Y$_{3}$NiAlS$_{7}$ (#173)
functional: PBEsol+DMFT
largest lasting moment of a d shell in the paramagnet: 1.741 μB
largest instantaneous moment of a d shell: 1.827 μB

HfZr2W3N6 (P3)
functional: PBEsol
energy of formation: -1.20 eV per atom

Pd5Si (Cmcm), neutral Si vacancy, 36-atom cell, Si-rich
functional: HSE06
remark: doubtful: it includes the strain energy of another functional's geometry
defect formation energy: 2.76 eV

Ti$_{2}$NbIn (#225), (110) facet, 9.2 Å slab
functional: r2SCAN
surface energy: 1.86 J/m²

Rb$_{3}$PtO$_{4}$ (#139), neutral vacant Rb site (Va$_{\mathrm{Rb}}$) (4-fold site), 32-atom supercell, elemental reference states
functional: r2SCAN
defect formation energy: 3.10 eV

Ir$_{2}$PdGa$_{3}$ (#123), (101) facet, 8.4 Å slab
functional: PBEsol
density of states within about 0.2 eV of the Fermi level: 0.458 states/eV per atom

MnP-type NiSi (#62)
functional: LDA
density of states within about 0.4 eV of the Fermi level: 0.285 states/eV per atom

Au$_{8}$InSn$_{2}$ (#12), (100) facet, 7.4 Å slab
functional: HSE06
work function: 4.49 eV

RhNiZn$_{2}$ (#225), (110) facet, 8.2 Å slab
functional: HSE06
density of states within about 0.2 eV of the Fermi level: 0.170 states/eV per atom

La$_{2}$Ir$_{2}$Pt$_{2}$P$_{3}$ (#119)
functional: r2SCAN
lattice constant a: 4.109 Å
lattice constant c: 19.52 Å

VRuCoGa (#216)
functional: MS-B86bl
density of states within about 0.2 eV of the Fermi level: 0.555 states/eV per atom
mean Fermi velocity: 2.391 10⁵ m/s
spin polarisation near the Fermi level: 96.85 %
largest spin moment on one atom: 1.065 μB

Nb5Al3 (I4/mcm), (101) surface, 6.8 Å film
functional: PBEsol
surface energy: 2.28 J/m²

CaAl$_{4}$ (#139)
functional: HISS
density of states within about 0.2 eV of the Fermi level: 0.233 states/eV per atom

MgCN$_{2}$ (#166), (10-10) facet, 5.6 Å slab
functional: HSE06
remark: doubtful: the cells may differ in a second way, such as a distortion that only some of them made, so their differences needn't come from the stated change
ionization potential: 5.94 eV

FeCo$_{5}$Ga$_{6}$ (#71), (001) facet, 12.0 Å slab
functional: MACE-MPA-0 (machine-learned potential)
surface energy: 1.53 J/m²

Au$_{5}$Ag$_{4}$ (#139), (100) facet, 4.3 Å slab
functional: PBEsol
surface energy: 1.30 J/m²